## hexagonal CsKPdGe₂ in P6̄m2, hexagonal
r2SCAN results
volume: 42 Å³/atom

## rhombohedral Cd₅SSe₃Te in R3m, rhombohedral
HSEsol results
volume: 28 Å³/atom

## trigonal CaLaPd₂Sb₂ in P3̄m1, trigonal
HSE06 results
volume: 25 Å³/atom

## tetragonal MgAu₂O₄ in I4₁/a, tetragonal
r2SCAN results
volume: 12 Å³/atom

## tetragonal LaTeBr in P4/nmm, tetragonal
WC results
volume: 30 Å³/atom

## LaYRu2Co2B4 in C222, -0.75% uniaxial strain along [100]
PBEsol results
volume: 13 Å³/atom

## Cd2MgSeTe2 in C2
optPBE-vdW results
volume: 29 Å³/atom

## tetragonal K₂MnCl₄Br₂ in I4/mmm, tetragonal
MACE-MPA-0 (machine-learned potential) results
volume: 29 Å³/atom

## tetragonal AuAg₃ in I4/mmm, tetragonal
PET-MAD-S 1.6 (machine-learned potential) results
volume: 18 Å³/atom

## orthorhombic CrIr in Pmma, orthorhombic
r2SCAN+SOC results
volume: 13 Å³/atom

## hexagonal MoNi₂ in P6/mmm, hexagonal
rMS-RPBEl results
volume: 12 Å³/atom

## tetragonal RbAlTe₂ in I4/mcm, tetragonal
LDA results
volume: 32 Å³/atom

## Cd7S4Se3 in Imm2
PBEsol results
volume: 26 Å³/atom

## tetragonal TaNbWMo in I4/mmm, tetragonal, (001) in-plane biaxial strain of -0.5%
r2SCAN results
volume: 17 Å³/atom

## tetragonal Rh₂CuInB in P4/mmm, tetragonal
OFR2 results
volume: 13 Å³/atom

## orthorhombic HfNb₅Pd₂ in Immm, orthorhombic, (100) in-plane biaxial strain of -1%
PBEsol results
volume: 17 Å³/atom